DFT results

## Zn2Fe (I4_1/amd)
DFT-r2SCAN results
transverse sound velocity vt of the polycrystalline aggregate: 2.563 km/s
θD from elastic constants: 363.1 K

## Hf3Zr3B3N2 (Cm)
PET-OMat-S (machine-learned potential) results
transverse sound velocity vt of the polycrystalline aggregate: 3.436 km/s
θD from elastic constants: 464.6 K

## Ni10AlGaAs2 (I4/mmm)
MACE-MPA-0 (machine-learned potential) results
transverse sound velocity vt of the polycrystalline aggregate: 2.824 km/s
θD from elastic constants: 408.4 K

## TaTi2Si6 (C222)
DFT-PBEsol results
transverse sound velocity vt of the polycrystalline aggregate: 4.905 km/s
θD from elastic constants: 667.4 K

## Ag5CuAu2 (I4/mmm)
MACE-MPA-0 (machine-learned potential) results
transverse sound velocity vt of the polycrystalline aggregate: 1.558 km/s
θD from elastic constants: 202.0 K

## Tl3Rb6As2P (C2)
DFT-PBEsol results
transverse sound velocity vt of the polycrystalline aggregate: 1.216 km/s
θD from elastic constants: 120.2 K

## Pd3Co5 (Amm2)
MEAM (force field) results
transverse sound velocity vt of the polycrystalline aggregate: 3.617 km/s
θD from elastic constants: 516.8 K

## SnPd4Ag (R3)
PET-MAD-S 1.6 (machine-learned potential) results
transverse sound velocity vt of the polycrystalline aggregate: 1.835 km/s
θD from elastic constants: 243.4 K

## Bi3Mg4Rb4As (I4mm)
PET-OMat-S (machine-learned potential) results
transverse sound velocity vt of the polycrystalline aggregate: 1.637 km/s
θD from elastic constants: 164.2 K

## Ca3SnPb2Hg3O6Cl6 (Cm)
MACE-MPA-0 (machine-learned potential) results
transverse sound velocity vt of the polycrystalline aggregate: 1.620 km/s
θD from elastic constants: 194.4 K

## Zr4IrRhCo2 (Amm2)
MACE-MPA-0 (machine-learned potential) results
transverse sound velocity vt of the polycrystalline aggregate: 2.130 km/s
θD from elastic constants: 274.5 K

## Cd5SeS2Te2 (Cm)
Stillinger-Weber (force field) results
transverse sound velocity vt of the polycrystalline aggregate: 2.247 km/s
θD from elastic constants: 242.7 K

## Ni3CoFe4B4 (Amm2)
MACE-MPA-0 (machine-learned potential) results
transverse sound velocity vt of the polycrystalline aggregate: 3.924 km/s
θD from elastic constants: 628.1 K

## W4Pt4AgAu3 (I4mm)
EAM (force field) results
remark: doubtful: it relaxed to a cell whose proportions differ from the given one's by over 8%
transverse sound velocity vt of the polycrystalline aggregate: 1.224 km/s
θD from elastic constants: 162.7 K

## Mo2W3Al (Cm)
DFT-HSE06 results
transverse sound velocity vt of the polycrystalline aggregate: 3.138 km/s
θD from elastic constants: 417.8 K

## Sc6Co3As2P (C2)
SevenNet-0 (machine-learned potential) results
transverse sound velocity vt of the polycrystalline aggregate: 2.298 km/s
θD from elastic constants: 298.7 K

## Cd2Hg4Se3S3 (P1)
Stillinger-Weber (force field) results
transverse sound velocity vt of the polycrystalline aggregate: 1.895 km/s
θD from elastic constants: 211.8 K

## In8Ir2CaSr (Pmm2)
PET-MAD-S 1.6 (machine-learned potential) results
transverse sound velocity vt of the polycrystalline aggregate: 2.121 km/s
θD from elastic constants: 244.6 K

## Ga4SiGeTe2 (I-4)
PET-OMat-S+D3(BJ) (machine-learned potential) results
transverse sound velocity vt of the polycrystalline aggregate: 2.366 km/s
θD from elastic constants: 263.9 K

## Ba2Ge2As3P (C2)
DFT-PBEsol results
transverse sound velocity vt of the polycrystalline aggregate: 1.923 km/s
θD from elastic constants: 213.2 K

## Mg6S4TeSe (P1)
PET-MAD-S 1.6 (machine-learned potential) results
transverse sound velocity vt of the polycrystalline aggregate: 2.679 km/s
θD from elastic constants: 306.4 K

## Y5Sc3As4P4 (C2/m)
PET-OMAD-S (machine-learned potential) results
transverse sound velocity vt of the polycrystalline aggregate: 3.371 km/s
θD from elastic constants: 400.8 K

## Nb3KRb2O9 (P3m1)
SevenNet-0+D3(BJ) (machine-learned potential) results
transverse sound velocity vt of the polycrystalline aggregate: 2.308 km/s
θD from elastic constants: 324.5 K

## GaTi3O6 (R3)
MACE-MPA-0 (machine-learned potential) results
transverse sound velocity vt of the polycrystalline aggregate: 3.588 km/s
θD from elastic constants: 547.5 K